Relaxed structures from a DFT study of interstitial Cu at the P core of the 30° Shockley partial in InP (F-43m)

They can include metastable forms and reference structures, such as a clean host or a free molecule. Learned potentials proposed many of the starting structures, and made any amorphous part.

The defect in the dipole's cell (CuIn288P288, net moment 1 μB), relaxed in r2SCAN:
577
Lattice="22.3452 -20.4671 0.9988 21.172 20.4671 -0.9253 0 0 16.707" pbc="T T T"
P 13.006 9.789 -0.406
In 27.552 7.224 -0.253
P 27.517 9.781 -0.252
In 15.435 10.632 -0.275
In 29.91 10.657 -0.335
P 17.894 6.387 -0.229
P 25.146 6.376 -0.194
In 20.315 7.227 -0.191
P 20.285 9.782 -0.205
In 22.699 10.629 -0.199
P 15.466 13.192 -0.247
P 22.7 13.185 -0.157
In 17.89 14.042 -0.168
In 25.107 14.037 -0.191
In 25.221 3.821 -0.135
P 17.962 16.599 -0.073
P 25.134 16.592 -0.105
In 15.861 0.432 0.012
In 22.946 0.414 0.02
In 20.385 17.467 -0.05
In 27.998 -2.978 0.232
In 13.525 -3.024 0.27
P 32.975 -3.74 0.368
In 11.167 -6.51 0.494
In 32.949 -6.318 0.482
P 11.184 -3.988 0.508
P 8.738 -7.267 0.631
In 6.352 -3 0.745
In 35.415 -2.925 0.851
P 6.448 -0.444 0.914
In 4.1 0.449 1.01
P 42.955 -0.441 1.107
In 40.563 0.425 1.172
P 4.406 2.993 1.248
P 35.617 -0.394 1.283
In 6.853 3.817 1.299
P 6.918 6.379 1.418
P 9.949 -0.569 1.542
In 35.926 3.888 1.521
P 35.969 6.44 1.56
In 9.346 7.212 1.593
P 11.833 2.888 1.723
P 33.521 3.129 1.691
In 31.147 7.292 1.705
P 31.131 9.839 1.734
In 11.795 10.676 1.661
P 14.229 6.36 1.762
P 28.764 6.389 1.829
In 16.661 7.217 1.849
P 16.648 9.777 1.824
In 26.315 10.632 1.843
P 19.184 2.975 1.95
In 14.307 3.798 1.858
In 28.828 3.828 1.889
P 21.526 6.377 1.903
In 23.939 7.225 1.894
P 23.906 9.781 1.886
In 19.07 10.627 1.882
P 19.088 13.186 1.923
P 26.308 13.189 1.884
In 21.503 14.042 1.94
P 31.264 -0.452 1.978
P 26.429 2.971 1.957
In 21.599 3.822 1.966
P 21.561 16.6 2.036
In 23.972 17.466 2.007
P 24.18 -0.442 2.105
In 12.318 0.282 2.111
In 19.35 0.424 2.123
In 26.579 0.417 2.069
P 16.95 -0.429 2.167
P 19.53 -17.482 2.301
In 21.937 -16.62 2.254
P 22.006 -14.062 2.336
In 24.421 -13.21 2.34
In 21.996 -6.393 2.334
P 21.931 -3.838 2.256
In 17.098 -2.984 2.287
In 24.344 -2.993 2.265
In 33.507 0.663 2.334
In 17.2 -13.192 2.398
P 24.446 -10.652 2.37
P 17.203 -10.638 2.424
In 19.611 -9.794 2.373
In 26.866 -9.809 2.415
P 19.585 -7.238 2.351
P 26.858 -7.25 2.382
In 14.75 -6.398 2.438
P 14.7 -3.84 2.385
P 29.233 -3.838 2.354
In 31.652 -2.949 2.392
Cu 9.881 1.6 2.365
In 29.278 -6.394 2.457
In 9.93 -3.003 2.513
P 31.726 -10.681 2.557
In 12.373 -9.807 2.564
P 12.353 -7.255 2.603
P 34.162 -7.217 2.599
In 7.535 -6.416 2.728
In 36.597 -6.397 2.828
P 7.547 -3.861 2.804
P 36.656 -3.839 2.921
In 39.103 -3.008 3.021
In 7.743 0.244 3.027
P 2.968 -0.44 3.107
P 39.366 -0.459 3.242
In 0.58 0.434 3.163
In 36.977 0.375 3.353
P 8.15 2.911 3.359
P 37.098 2.959 3.573
P 10.585 6.366 3.724
In 34.773 7.273 3.664
In 10.643 3.821 3.83
In 32.38 3.989 3.807
P 32.345 6.518 3.796
In 13.018 7.229 3.836
P 13.009 9.797 3.771
In 29.926 10.662 3.834
P 17.886 6.372 3.95
In 27.558 7.239 3.918
P 27.525 9.795 3.922
In 15.435 10.642 3.902
P 15.455 13.203 3.93
P 15.529 2.96 3.98
P 30.037 2.969 3.964
In 17.959 3.817 4.023
In 25.22 3.823 4.037
P 25.153 6.38 3.979
In 20.308 7.22 3.986
P 20.283 9.777 3.971
In 22.698 10.627 3.977
P 22.705 13.185 4.019
In 17.881 14.044 4.013
In 25.114 14.038 3.987
In 30.124 0.389 4.106
P 22.817 2.97 4.061
P 17.94 16.6 4.117
P 25.158 16.597 4.078
In 20.36 17.466 4.133
P 27.734 -0.451 4.194
P 20.586 -0.438 4.197
In 15.691 0.413 4.234
In 22.98 0.418 4.183
P 23.133 -17.475 4.341
In 25.553 -16.612 4.34
In 20.721 -2.991 4.338
In 18.316 -16.629 4.398
P 25.629 -14.056 4.434
In 20.796 -13.209 4.429
P 23.21 -7.244 4.43
In 18.379 -6.396 4.442
P 18.319 -3.842 4.367
P 25.566 -3.848 4.373
In 27.985 -2.993 4.416
P 13.261 -0.452 4.368
P 18.389 -14.066 4.473
In 28.054 -13.214 4.498
P 28.092 -10.651 4.516
P 20.814 -10.65 4.459
In 16.001 -9.798 4.521
In 23.227 -9.801 4.454
P 15.976 -7.246 4.508
In 25.629 -6.403 4.458
P 32.989 -3.728 4.542
In 13.484 -3.005 4.472
P 13.6 -10.65 4.618
In 30.516 -9.794 4.626
P 30.533 -7.222 4.565
In 11.114 -6.351 4.668
In 32.952 -6.311 4.658
P 11.057 -3.757 4.685
P 8.733 -7.252 4.802
In 6.396 -3.034 4.947
In 35.455 -2.968 5.022
In 33.593 0.656 5.131
P 6.588 -0.474 5.162
In 4.193 0.435 5.191
P 42.878 -0.441 5.298
In 40.488 0.428 5.375
P 4.452 2.987 5.412
P 35.838 -0.47 5.486
In 6.905 3.805 5.487
P 6.936 6.371 5.582
In 35.952 3.896 5.678
P 35.978 6.445 5.739
In 9.356 7.222 5.799
In 11.796 10.68 5.84
P 33.564 3.106 5.864
P 14.235 6.364 5.947
In 31.14 7.299 5.903
P 31.128 9.842 5.915
P 11.862 2.898 5.952
In 14.295 3.802 6.048
In 28.816 3.832 6.03
P 28.758 6.392 6.001
In 16.664 7.22 6.027
P 16.65 9.779 5.998
In 26.311 10.618 6.02
P 19.195 2.974 6.124
P 26.42 2.971 6.129
In 21.607 3.821 6.142
P 21.528 6.375 6.078
In 23.94 7.22 6.067
P 23.902 9.775 6.062
In 19.072 10.626 6.058
P 19.09 13.184 6.096
P 26.297 13.172 6.066
In 21.504 14.041 6.114
P 31.47 -0.38 6.181
P 21.559 16.599 6.204
In 23.965 17.472 6.178
P 16.989 -0.443 6.277
P 24.154 -0.446 6.294
In 19.379 0.424 6.263
In 26.543 0.417 6.268
In 21.92 -16.615 6.432
P 21.929 -3.841 6.44
In 17.11 -2.996 6.447
In 24.341 -2.996 6.446
P 19.511 -17.48 6.478
P 22 -14.057 6.513
In 24.413 -13.2 6.518
P 24.446 -10.642 6.546
P 19.584 -7.239 6.534
In 21.995 -6.395 6.515
P 14.72 -3.868 6.528
P 29.259 -3.814 6.527
In 12.081 0.391 6.53
In 17.207 -13.189 6.573
P 17.204 -10.636 6.606
In 19.612 -9.794 6.553
In 26.868 -9.798 6.594
P 26.867 -7.238 6.558
In 14.762 -6.422 6.6
In 29.29 -6.376 6.633
In 31.681 -2.904 6.568
P 31.727 -10.675 6.736
In 12.375 -9.824 6.701
P 12.36 -7.275 6.693
P 34.16 -7.215 6.776
In 7.529 -6.461 6.917
In 9.925 -3.103 6.911
In 36.594 -6.399 7.019
P 7.53 -3.916 7.021
P 36.643 -3.843 7.13
In 39.081 -2.992 7.211
P 2.951 -0.432 7.243
In 0.569 0.439 7.306
In 7.661 0.443 7.301
P 39.305 -0.44 7.465
In 36.914 0.456 7.608
P 8.102 2.96 7.601
P 9.922 -0.631 7.743
P 37.096 3.011 7.764
In 34.762 7.278 7.84
P 10.577 6.328 7.907
P 13.006 9.793 7.948
In 10.57 3.75 7.965
In 32.365 3.904 7.955
P 32.353 6.458 7.963
In 12.999 7.223 8.012
In 29.911 10.639 8.018
P 15.569 2.974 8.149
P 29.999 3.002 8.13
P 17.899 6.388 8.126
In 27.552 7.218 8.1
P 20.286 9.783 8.149
P 27.515 9.774 8.101
In 15.436 10.634 8.08
P 15.464 13.194 8.107
In 30.179 0.454 8.211
P 22.817 2.967 8.242
In 17.981 3.837 8.198
In 25.223 3.819 8.217
P 25.145 6.374 8.159
In 20.319 7.228 8.162
In 22.7 10.629 8.154
P 22.698 13.185 8.197
In 17.888 14.043 8.186
In 25.105 14.033 8.164
P 27.786 -0.434 8.341
P 17.956 16.599 8.283
P 25.127 16.589 8.252
In 20.376 17.468 8.309
P 13.523 -0.485 8.447
P 20.553 -0.435 8.383
In 15.863 0.437 8.371
In 22.954 0.414 8.371
P 23.137 -17.472 8.505
In 25.562 -16.61 8.5
P 18.306 -3.839 8.549
P 25.578 -3.839 8.548
In 20.71 -2.988 8.516
In 18.327 -16.617 8.584
P 25.63 -14.054 8.601
In 20.798 -13.205 8.61
P 20.818 -10.646 8.638
In 23.231 -9.798 8.633
P 23.217 -7.241 8.607
In 18.369 -6.395 8.621
In 25.635 -6.395 8.634
In 13.551 -3.041 8.633
In 27.998 -2.978 8.585
P 18.392 -14.057 8.653
In 28.059 -13.224 8.668
P 28.093 -10.658 8.688
In 15.988 -9.801 8.701
P 15.963 -7.246 8.692
P 30.528 -7.222 8.743
P 32.975 -3.738 8.722
P 13.578 -10.634 8.795
In 30.514 -9.793 8.804
In 11.18 -6.571 8.835
In 32.948 -6.316 8.836
P 11.228 -4.054 8.838
P 8.741 -7.288 8.984
In 6.345 -3.012 9.112
In 35.414 -2.924 9.205
P 6.382 -0.45 9.288
In 4.05 0.47 9.375
P 42.934 -0.441 9.477
In 40.547 0.428 9.533
P 35.618 -0.393 9.638
P 4.406 3.006 9.603
In 6.858 3.835 9.673
P 6.922 6.392 9.776
In 35.924 3.889 9.876
P 35.967 6.441 9.916
P 9.979 -0.638 9.991
P 33.52 3.13 10.046
In 9.358 7.216 9.968
In 11.795 10.679 10.017
P 11.904 2.923 10.074
P 14.249 6.386 10.116
In 31.147 7.285 10.059
P 31.132 9.83 10.089
In 14.313 3.83 10.201
In 28.828 3.826 10.243
P 28.763 6.386 10.183
In 16.674 7.232 10.204
In 23.941 7.225 10.248
P 16.656 9.789 10.178
P 23.906 9.781 10.239
In 19.077 10.635 10.236
In 26.315 10.627 10.197
P 26.308 13.183 10.236
P 31.263 -0.452 10.333
P 19.195 2.977 10.306
P 26.428 2.97 10.311
In 21.606 3.824 10.321
P 21.53 6.378 10.257
P 19.091 13.192 10.277
In 21.506 14.045 10.295
In 26.58 0.416 10.423
P 21.562 16.602 10.39
In 23.972 17.469 10.365
P 16.972 -0.432 10.509
P 24.182 -0.442 10.459
In 12.259 0.404 10.454
In 19.366 0.427 10.471
In 21.933 -16.616 10.606
P 21.932 -3.839 10.611
In 17.112 -2.986 10.639
In 24.345 -2.993 10.62
P 19.526 -17.48 10.655
P 22.004 -14.058 10.69
In 24.419 -13.208 10.696
P 24.445 -10.65 10.724
In 19.61 -9.795 10.728
P 19.586 -7.239 10.708
P 26.857 -7.248 10.735
In 21.997 -6.394 10.689
P 14.721 -3.857 10.74
P 29.232 -3.836 10.708
In 31.652 -2.948 10.747
In 33.507 0.664 10.689
In 17.199 -13.193 10.753
P 17.202 -10.64 10.78
In 26.865 -9.807 10.768
In 14.759 -6.412 10.79
In 29.277 -6.392 10.812
In 9.969 -3.108 10.824
P 31.726 -10.678 10.912
In 12.379 -9.83 10.916
P 12.367 -7.283 10.951
P 34.162 -7.215 10.953
In 7.538 -6.436 11.08
P 7.565 -3.885 11.145
In 36.597 -6.396 11.183
In 7.83 0.422 11.201
P 36.655 -3.838 11.276
In 39.1 -3.007 11.378
P 2.955 -0.439 11.474
In 0.571 0.438 11.527
P 39.361 -0.459 11.604
In 36.973 0.376 11.711
P 8.143 2.93 11.737
P 37.096 2.961 11.928
In 34.773 7.275 12.023
In 10.6 3.738 12.096
P 10.587 6.32 12.072
P 13.008 9.793 12.124
In 32.38 3.99 12.162
P 32.344 6.518 12.153
In 13.004 7.221 12.184
In 29.926 10.658 12.189
P 15.543 2.975 12.321
P 30.036 2.969 12.319
P 17.895 6.38 12.303
P 25.153 6.38 12.334
In 20.314 7.226 12.34
In 27.558 7.237 12.273
P 20.29 9.783 12.325
P 27.525 9.793 12.276
In 15.433 10.642 12.255
In 22.704 10.635 12.331
P 15.456 13.204 12.284
In 25.126 14.051 12.338
P 22.818 2.971 12.418
In 17.966 3.824 12.377
In 25.22 3.824 12.392
P 22.716 13.194 12.371
In 17.881 14.044 12.367
P 25.189 16.612 12.421
P 27.733 -0.45 12.55
In 22.983 0.419 12.538
In 30.123 0.39 12.461
P 17.942 16.601 12.471
In 20.363 17.466 12.488
P 13.29 -0.446 12.639
P 20.59 -0.437 12.551
In 15.705 0.428 12.557
P 23.127 -17.472 12.693
In 25.547 -16.61 12.698
P 18.321 -3.841 12.726
P 25.566 -3.847 12.728
In 20.723 -2.989 12.693
In 18.315 -16.627 12.753
P 18.388 -14.064 12.829
P 25.627 -14.053 12.788
In 20.795 -13.209 12.785
P 20.813 -10.649 12.815
In 23.227 -9.801 12.809
P 23.209 -7.243 12.786
In 18.379 -6.396 12.798
In 25.628 -6.402 12.812
In 13.489 -2.999 12.805
In 27.984 -2.992 12.771
In 28.052 -13.208 12.856
P 28.091 -10.646 12.869
In 16 -9.799 12.879
P 15.976 -7.248 12.868
P 30.532 -7.22 12.919
P 32.988 -3.728 12.896
P 13.599 -10.648 12.983
In 30.517 -9.791 12.981
In 11.127 -6.381 13.012
In 32.952 -6.31 13.012
P 11.081 -3.802 13.009
P 8.738 -7.258 13.157
In 6.432 -2.997 13.273
In 35.454 -2.968 13.377
P 6.711 -0.437 13.375
In 4.278 0.428 13.502
In 33.591 0.657 13.487
P 42.88 -0.442 13.662
In 40.491 0.429 13.735
P 35.835 -0.471 13.843
P 4.441 2.984 13.767
In 6.882 3.811 13.818
P 6.932 6.376 13.937
In 35.952 3.898 14.034
P 35.977 6.447 14.097
In 9.361 7.211 14.129
P 33.565 3.107 14.219
In 11.795 10.676 14.191
P 11.864 2.913 14.254
P 14.239 6.373 14.294
In 31.14 7.304 14.259
P 31.128 9.848 14.273
In 14.286 3.812 14.377
In 28.816 3.834 14.385
P 21.529 6.378 14.433
P 28.759 6.394 14.356
In 16.666 7.226 14.377
In 23.941 7.223 14.422
P 16.653 9.785 14.35
P 23.905 9.778 14.416
In 19.076 10.631 14.41
In 26.313 10.624 14.374
P 19.096 13.188 14.448
P 26.303 13.178 14.418
P 31.469 -0.38 14.535
P 19.191 2.977 14.482
P 26.42 2.972 14.485
In 21.604 3.823 14.498
In 21.511 14.046 14.465
In 23.985 17.476 14.52
P 16.986 -0.436 14.618
In 19.376 0.426 14.614
In 26.541 0.418 14.624
P 21.574 16.603 14.554
P 24.152 -0.446 14.652
P 19.511 -17.48 14.832
In 21.92 -16.616 14.787
P 21.927 -3.839 14.797
In 17.102 -2.988 14.799
In 24.34 -2.995 14.802
In 12.097 0.397 14.754
P 22 -14.058 14.868
In 17.207 -13.188 14.93
In 24.413 -13.201 14.874
P 24.447 -10.643 14.9
In 19.611 -9.792 14.909
In 26.868 -9.797 14.948
P 19.583 -7.237 14.892
P 26.867 -7.237 14.912
In 21.994 -6.394 14.87
P 14.709 -3.856 14.878
P 29.259 -3.814 14.881
In 31.681 -2.904 14.923
P 17.204 -10.634 14.964
In 14.757 -6.41 14.953
In 29.29 -6.376 14.987
P 31.728 -10.682 15.085
In 12.372 -9.809 15.065
P 12.354 -7.258 15.067
P 34.161 -7.217 15.129
In 9.941 -3.086 15.205
In 7.531 -6.441 15.265
In 36.594 -6.4 15.372
P 7.54 -3.897 15.357
P 36.644 -3.844 15.483
In 39.083 -2.993 15.565
P 3.011 -0.429 15.565
In 0.615 0.434 15.647
In 7.73 0.425 15.587
P 39.305 -0.441 15.821
P 10.014 -0.617 15.875
P 8.09 2.957 15.931
In 36.915 0.455 15.962
P 37.099 3.01 16.117
P 10.576 6.326 16.249
In 34.761 7.285 16.196
In 10.553 3.749 16.259
In 32.365 3.907 16.309
P 32.353 6.461 16.318
In 12.997 7.217 16.358
P 15.545 2.97 16.494
P 30 3.003 16.484
In 30.178 0.456 16.565
P 22.815 2.968 16.597
In 17.963 3.836 16.552
P 13.519 -0.469 16.741
P 20.543 -0.433 16.74
P 27.786 -0.434 16.695
P 23.138 -17.475 16.859
In 18.329 -16.618 16.939
In 25.56 -16.618 16.856
P 18.296 -3.832 16.903
P 25.579 -3.839 16.902
In 20.704 -2.986 16.871
P 18.393 -14.058 17.008
P 25.632 -14.06 16.954
In 20.8 -13.205 16.965
In 28.059 -13.223 17.019
P 28.092 -10.658 17.042
P 20.82 -10.647 16.991
In 23.232 -9.798 16.987
P 15.956 -7.235 17.048
P 23.217 -7.241 16.961
In 18.364 -6.389 16.976
In 25.635 -6.395 16.988
In 15.985 -9.792 17.057
P 30.529 -7.226 17.096
P 13.575 -10.625 17.156
In 30.516 -9.797 17.153
